Formula, Space group, System, Functional, Remark, Result
a-SiO2 carrying 1.4 free OH nm⁻², -, "top Si atom (originally bonded to 4 O) carrying 2 HCOO (the surface has 2 H on its O atoms), 1.45 nm² cell", r2SCAN+rVV10, "another bridge of the slab opens too; one patch of a glass that a learned potential made; the site is in a strained three-membered ring; the surface is metastable, as it has a lower form", "atomic charge of Si from Bader analysis 3.35 e; Q_Bader(ligands, total) -1.65 e; displacement of the Si atom toward the vacuum 0.73 Å; shortest bond distance from the Si atom to the surface 1.60 Å; remaining surface coordination of the Si atom, ligands excluded 2"
α-quartz GeO2, P3121, interstitial Si, r²SCAN, the guest may have taken a host atom's site; this charge state isn't settled, silicon Bader net charge at a total defect charge of +4 3.32 e; silicon Bader net charge at a total defect charge of +3 3.34 e; silicon Bader net charge at a total defect charge of +2 3.33 e
"clean GaN(10-10), strained by +3.0% in its plane", -, "neutral Si atom on Ga's site, 1.40 nm² cell", r2SCAN+rVV10, -, Bader charge of the Si atom (in the top atomic layer) 2.31 e; Bader charge of the Si atom (in the second atomic layer) 3.13 e; Bader charge of the Si atom (in the third atomic layer) 3.11 e; Bader charge of the Si atom (in the fourth atomic layer) 3.11 e; Bader charge of the Si atom (in the sixth atomic layer) 3.11 e
β-Si3N4(0001) with 6.0 F and 6.0 NH per nm², -, "top Si atom (originally bonded to 3 N and 1 F) carrying 1 I (the surface has 1 F fewer), 1.50 nm² cell", r2SCAN+rVV10, -, "atomic charge of Si from Bader analysis 3.02 e; displacement of the Si atom toward the vacuum 0.04 Å; shortest bond distance from the Si atom to the surface 1.69 Å; remaining surface coordination of the Si atom, ligands excluded 3"
clean GaP(110) slab, -, "reaction Si (adatom) + Ga (top layer) → Si (top layer) + Ga (adatom) (incorporation of an adatom), 1.25 nm² cell", r2SCAN+rVV10, charges from the smooth valence density, Bader charge of the Si atom (as an adatom) 0.35 e; Bader charge of the Si atom (in the top layer) 1.17 e
wurtzite BeO, -, silicon dopant on a beryllium site, r²SCAN, -, silicon Bader net charge at a total defect charge of +2 3.32 e; silicon Bader net charge at a total defect charge of 0 1.84 e; silicon Bader net charge at a total defect charge of -2 0.24 e; silicon Bader net charge at a total defect charge of -3 -0.52 e; silicon Bader net charge at a total defect charge of -4 -1.25 e
trigonal Te, P3121, interstitial Si, r2SCAN+rVV10, this charge state isn't settled, silicon Bader net charge at a total defect charge of +4 0.75 e
3R-InSe, -, "silicon dopant on a selenium site, on the 3a site with 3 In neighbours at a mean 2.65 Å", r2SCAN+rVV10, -, silicon Bader net charge at a total defect charge of -1 -0.26 e
monoclinic GaAl7N8, "Cm, no. 8", "silicon dopant on an aluminum site, an ordered alloy, on the 4b site with 4 N neighbours at a mean 1.89 Å", r²SCAN, -, silicon Bader net charge at a total defect charge of +1 3.15 e
ZnTe, -, silicon dopant on a tellurium site, r2SCAN+rVV10, -, silicon Bader net charge at a total defect charge of -1 -0.23 e; silicon Bader net charge at a total defect charge of -2 -0.21 e
zinc-blende BP, F-43m, Si on B's site, r²SCAN, -, silicon Bader net charge at a total defect charge of +1 2.48 e
cristobalite-like GeSe2, "I-42d, no. 122", silicon dopant on a germanium site, r2SCAN+rVV10, -, silicon Bader net charge at a total defect charge of 0 2.24 e